Ge2O8SiSn (space group C2), +3% biaxial strain in the (100) plane; DFT (PBEsol); total energy per atom referenced to zero strain 2.316 meV per atom; average of the two in-plane principal stresses (tension taken as positive) 1.087 GPa
ordered Sc0.6In0.4N (space group R-3m), -3% biaxial strain in the (0001) plane; PET-MAD-S 1.6 (machine-learned potential); total energy per atom referenced to zero strain 32.46 meV per atom; average of the two in-plane principal stresses (tension taken as positive) -15.45 GPa
HfO2 (space group P42/nmc), +1% biaxial strain in the (001) plane; PET-OMAD-S (machine-learned potential); total energy per atom referenced to zero strain 3.758 meV per atom; average of the two in-plane principal stresses (tension taken as positive) 5.479 GPa
B2TaNbO8 (space group I-4m2), +2% uniaxial strain along [110], other dimensions held; MACE-MPA-0 (machine-learned potential); total energy per atom referenced to zero strain 3.337 meV per atom; uniaxial stress (tension positive) 5.723 GPa
Cu2FeS4Sn (space group Fmm2), +4.5% biaxial strain in the (100) plane; PET-OMat-S (machine-learned potential); total energy per atom referenced to zero strain 28.18 meV per atom; average of the two in-plane principal stresses (tension taken as positive) 4.700 GPa
Al8Cu2PtRu (space group C222), -1.5% biaxial strain in the (001) plane; PET-MAD-S 1.6 (machine-learned potential); total energy per atom referenced to zero strain 3.980 meV per atom; average of the two in-plane principal stresses (tension taken as positive) -2.876 GPa
zinc-blende GaAs (space group F-43m), +2.25% shear strain between [110] and [001]; Tersoff (force field); total energy per atom referenced to zero strain 1.398 meV per atom; shearing stress (τ) 0.882 GPa
AgCaZn (space group C2/m), +0.75% biaxial strain in the (001) plane; PET-OMAD-S (machine-learned potential); total energy per atom referenced to zero strain 0.631 meV per atom; average of the two in-plane principal stresses (tension taken as positive) 0.634 GPa
Ge7Si4Sn (space group P3m1), +3% biaxial strain in the (0001) plane; GFN1-xTB (tight binding); total energy per atom referenced to zero strain 17.34 meV per atom; average of the two in-plane principal stresses (tension taken as positive) 3.656 GPa
AlGaIn2O6 (space group Cm), -4.5% biaxial strain in the (100) plane, other dimensions held; DFT (PBEsol); total energy per atom referenced to zero strain 62.38 meV per atom; average of the two in-plane principal stresses (tension taken as positive) -19.08 GPa
CoFe2O4 (space group Fd-3m), -3% biaxial strain in the (001) plane; r2SCAN meta-GGA (remark: doubtful); total energy per atom referenced to zero strain 13.66 meV per atom; average of the two in-plane principal stresses (tension taken as positive) -6.806 GPa
Au4InAg (space group R3), +2% biaxial strain in the (0001) plane, other dimensions held; SevenNet-l3i5 (machine-learned potential); total energy per atom referenced to zero strain 9.311 meV per atom; average of the two in-plane principal stresses (tension taken as positive) 3.741 GPa
V6GaSi (space group Pm-3), +3% biaxial strain in the (001) plane; DFT (PBE) (remark: doubtful); total energy per atom referenced to zero strain 17.59 meV per atom
ordered Mg0.5Cd0.5F2 (space group Cmmm), +1% biaxial strain in the (001) plane; PET-MAD-S 1.6 (machine-learned potential); total energy per atom referenced to zero strain 1.110 meV per atom; average of the two in-plane principal stresses (tension taken as positive) 1.364 GPa
AlGaN3Y (space group Cm), +3% shear strain between [001] and [100]; PET-OMat-S (machine-learned potential); total energy per atom referenced to zero strain 3.152 meV per atom; shearing stress (τ) 2.579 GPa
L11 CuPt (space group R-3m), -1% uniaxial strain along [0001]; MEAM (force field); total energy per atom referenced to zero strain 0.579 meV per atom; uniaxial stress (tension positive) -1.345 GPa
Mo3IrCuAl3 (space group P3m1), +2% biaxial strain in the (0001) plane, other dimensions held; PET-MAD-S 1.6 (machine-learned potential); total energy per atom referenced to zero strain 13.86 meV per atom; average of the two in-plane principal stresses (tension taken as positive) 6.802 GPa
ordered In0.5Al0.5As (space group P3m1), +3.6% uniaxial strain along [0001]; PET-OMAD-S (machine-learned potential); total energy per atom referenced to zero strain 10.33 meV per atom; uniaxial stress (tension positive) 3.631 GPa
Ga7AlP6Sb2 (space group Pm), -2% biaxial strain in the (001) plane; GFN1-xTB (tight binding); total energy per atom referenced to zero strain 6.976 meV per atom; average of the two in-plane principal stresses (tension taken as positive) -2.413 GPa
Co2CS (space group Pmn21), -1.5% biaxial strain in the (010) plane; SevenNet-l3i5 (machine-learned potential) (remark: doubtful: it relaxed to a cell whose proportions differ from the given one's by over 8%); total energy per atom referenced to zero strain 3.092 meV per atom; average of the two in-plane principal stresses (tension taken as positive) -2.994 GPa
Ni4AgCuSn2 (space group Pm), +3% shear strain between [001] and [010]; PET-OMat-S (machine-learned potential); total energy per atom referenced to zero strain 1.508 meV per atom; shearing stress (τ) 1.151 GPa
O3SnSr (space group Imma), +2.4% uniaxial strain along [100]; DFT (PBE); total energy per atom referenced to zero strain 4.748 meV per atom; uniaxial stress (tension positive) 4.774 GPa
Si5Sn (space group P21/m), -2% biaxial strain in the (001) plane; r2SCAN meta-GGA; total energy per atom referenced to zero strain 10.55 meV per atom; average of the two in-plane principal stresses (tension taken as positive) -3.883 GPa
AgCuZn2 (space group P4/mmm), +3% uniaxial strain along [110]; MACE-MPA-0 (machine-learned potential); total energy per atom referenced to zero strain 2.030 meV per atom; uniaxial stress (tension positive) 1.596 GPa
ordered Hf0.5Ti0.5C (space group R-3m), -2.25% biaxial strain in the (0001) plane; PET-OMat-S (machine-learned potential); total energy per atom referenced to zero strain 18.25 meV per atom; average of the two in-plane principal stresses (tension taken as positive) -11.97 GPa
InGa3Se4 (space group Cm), +2.25% uniaxial strain along [100]; PET-OMAD-S+D3(BJ) (machine-learned potential); total energy per atom referenced to zero strain 1.623 meV per atom; uniaxial stress (tension positive) 0.904 GPa
Cl6InLiTl2 (space group P-3m1), -2% uniaxial strain along [0001]; DFT (PBE); total energy per atom referenced to zero strain 1.174 meV per atom; uniaxial stress (tension positive) -0.547 GPa
RbCl (space group Pm-3m), +2% biaxial strain in the (111) plane; DFT (PBE); total energy per atom referenced to zero strain 1.462 meV per atom; average of the two in-plane principal stresses (tension taken as positive) 0.427 GPa
Co2NiSi2V (space group Pmc21), +2.4% biaxial strain in the (001) plane, other dimensions held; DFT (PBE) (remark: doubtful); total energy per atom referenced to zero strain 17.78 meV per atom
Na2Ag3Cl5 (space group C2/m), -3% biaxial strain in the (100) plane; SevenNet-l3i5 (machine-learned potential); total energy per atom referenced to zero strain 5.445 meV per atom; average of the two in-plane principal stresses (tension taken as positive) -1.314 GPa
Ga2InPSb2 (space group Imm2), +0.8% uniaxial strain along [100]; SevenNet-0 (machine-learned potential); total energy per atom referenced to zero strain 0.274 meV per atom; uniaxial stress (tension positive) 0.376 GPa
ordered Mg0.5Cd0.5S (space group P3m1), +1.5% uniaxial strain along [11-20]; PBE+D4; total energy per atom referenced to zero strain 0.724 meV per atom; uniaxial stress (tension positive) 0.695 GPa